According to rev-vdW-DF2, LaPtGa2Al (No. 44) (remark: doubtful: it includes the strain energy of another functional's geometry) has an E_f of -0.86 eV per atom.

According to AM05, ZrNbTa2SiGe (No. 44) (remark: doubtful: it includes the strain energy of another functional's geometry) has an E_f of -0.58 eV per atom.

According to PBEsol, Hf6PdSb (No. 200) has an E_f of -0.32 eV per atom.

At the LDA level, dibarium germanate (Ba2GeO4) (No. 139) (remark: doubtful: it includes the strain energy of another functional's geometry) shows an E_f of -2.77 eV per atom.

At the PET-OMat-S (machine-learned potential) level, Hf3Co2CuAu2 (No. 40) shows an E_f of -0.46 eV per atom.

According to HSE06, Zr4ZnGa (No. 124) (remark: doubtful: it includes the strain energy of another functional's geometry) has an E_f of -0.32 eV per atom.

According to PBEsol, Sc3HfZr2Ru3Ir3 (No. 44) has an E_f of -0.84 eV per atom.

According to r2SCAN, Mo6C2AsP (No. 38) has an E_f of -0.18 eV per atom.

At the HSE06 level, half-Heusler ZrRuSb (remark: doubtful: it includes the strain energy of another functional's geometry) shows an E_f of -0.73 eV per atom.

At the HSE06 level, Pd3Sn (No. 139) (remark: doubtful: it includes the strain energy of another functional's geometry) shows an E_f of -0.68 eV per atom.

At the MACE-MPA-0 (machine-learned potential) level, HfRuCoAl (No. 216) shows an E_f of -0.65 eV per atom.

At the r2SCAN level, HfZrTi2Pd2 (No. 139) shows an E_f of -0.47 eV per atom.